Q: What does vdW-DF-cx give for Cd_{Al} (8-fold site) in ScCu4ZnAl2 (P4/mmm, no. 123) (1 in 8)?
A: The density of states within about 0.4 eV of the Fermi energy is 0.379 states/eV per atom.

Task: estimate the HSE result for AuGa2Se4 (P-42m, no. 111).
Answer: density of states within about 0.4 eV of the Fermi energy 0.385 states/eV per atom

Q: What does GGA-PBEsol give for Lu4Sc2Zn5Si (Cm, no. 8)?
A: The density of states within about 0.4 eV of the Fermi energy is 0.678 states/eV per atom and the enthalpy of mixing ΔH_mix from the Cmmm end members Sc6Zn5Si and Lu6Zn5Si is 7.511 meV per atom.

Task: estimate the GGA-PBEsol result for Sn2Si3C2Ge3 (I-4m2).
Answer: density of states within about 0.4 eV of the Fermi energy 0.155 states/eV per atom

Q: What does r²SCAN give for Ir2Pt2Cu3 (P-1, no. 2)?
A: The density of states within about 0.4 eV of the Fermi energy is 0.842 states/eV per atom.

Task: estimate the HSE result for a neutral Rh-on-Cu antisite (site 3 of 3) in RhCu5 (Cmmm) (36-atom cell).
Answer: density of states within about 0.4 eV of the Fermi energy 0.335 states/eV per atom

Task: estimate the r²SCAN result for Ir6TeS3 (R3).
Answer: density of states within about 0.4 eV of the Fermi energy 0.668 states/eV per atom

Task: estimate the HSE result for a neutral Nb vacancy (site 3 of 3) in TaNb2C3 (C2/m) (36-atom cell).
Answer: density of states within about 0.4 eV of the Fermi energy 0.233 states/eV per atom

Q: What does TASK give for Fe3Co5 (P3m1, no. 156)?
A: The density of states within about 0.4 eV of the Fermi energy is 0.882 states/eV per atom, the spin polarisation of the electronic states near the Fermi level is -74.02 % and the maximum local spin moment is 2.886 Bohr magnetons.

Q: What does BEEF-vdW give for VMo2TaS8 (P-6m2, no. 187)?
A: The density of states within about 0.4 eV of the Fermi energy is 0.292 states/eV per atom, the spin polarisation of the electronic states near the Fermi level is -19.35 % and the maximum local spin moment is 0.907 Bohr magnetons.

Q: What does HSE give for V_{Au}[0] in PtAu4 (I4/m, no. 87) (30-atom cell)?
A: The density of states within about 0.4 eV of the Fermi energy is 0.271 states/eV per atom.

Q: What does HISS give for Nb_{Pd}[0] in NbPd2Al (P4/mmm, no. 123) (32-atom cell)?
A: The density of states within about 0.4 eV of the Fermi energy is 0.475 states/eV per atom.

Task: estimate the r²SCAN+SOC result for Ge_{Ga} (site 2 of 3) in MgLa2Zn3Ga4 (C222, no. 21) (1 in 12).
Answer: density of states within about 0.4 eV of the Fermi energy 0.304 states/eV per atom

Task: estimate the optB86b-vdW result for Te_{P} in In4N2PAs (P3m1, no. 156) (1 in 4).
Answer: density of states within about 0.4 eV of the Fermi energy 0.114 states/eV per atom

Q: What does r²SCAN give for SrCaCu2O4 (I4/mmm)?
A: The density of states within about 0.4 eV of the Fermi energy is 0.183 states/eV per atom, the shear modulus (VRH average) is 73.40 GPa, the E_Hill is 185.0 GPa, the enthalpy of mixing ΔH_mix from the P4/mmm end members SrCuO2 and CaCuO2 is 17.57 meV per atom, the Poisson's ratio (Hill) is 0.260 and the polycrystalline longitudinal sound velocity is 6.543 km/s.

Q: What does rMS-RPBEl give for GeSi3C3Sn (P1)?
A: The density of states within about 0.4 eV of the Fermi energy is 0.134 states/eV per atom.

Task: estimate the GGA-PBEsol result for Ta4CoSi (P4/mcc, no. 124).
Answer: density of states within about 0.4 eV of the Fermi energy 0.770 states/eV per atom

Task: estimate the BEEF-vdW result for TiMnSb (Pnma) (remark: doubtful).
Answer: density of states within about 0.4 eV of the Fermi energy 0.663 states/eV per atom, spin polarisation of the electronic states near the Fermi level -40.80 % and maximum local spin moment 2.929 Bohr magnetons

Task: estimate the HSE result for V_{Pt}[0] (site 4 of 4) in YPt9Ga2 (P4/mmm, no. 123) (24-atom cell).
Answer: density of states within about 0.4 eV of the Fermi energy 0.458 states/eV per atom

Q: What does GGA-PBEsol give for Mn_{Ir} in La5Ir2O12 (C2/m, no. 12) (1 in 4)?
A: The density of states within about 0.4 eV of the Fermi energy is 0.252 states/eV per atom, the spin polarisation of the electronic states near the Fermi level is 16.21 %, the net spin magnetic moment per cell is 1.426 Bohr magnetons and the maximum local spin moment is 2.453 Bohr magnetons.

Q: What does AM05 give for Hf4Ti4C5 (R3m, no. 160) (remark: doubtful: the average over energy may be far from the value at the Fermi level itself, and can even change the other way)?
A: The density of states within about 0.4 eV of the Fermi energy is 0.480 states/eV per atom.

Task: estimate the r²SCAN result for Cu_{Al}[0] (next to 11 Al, 2 Cu and 2 Pt) in IrPt2CuAl8 (C222, no. 21) (36-atom cell).
Answer: density of states within about 0.4 eV of the Fermi energy 0.354 states/eV per atom

Q: What does MS2 give for rock-salt scandium monosulphide?
A: The density of states within about 0.4 eV of the Fermi energy is 0.507 states/eV per atom.

Task: estimate the rMS-RPBEl result for Bi4SO3Te2 (C222, no. 21).
Answer: density of states within about 0.4 eV of the Fermi energy 0.118 states/eV per atom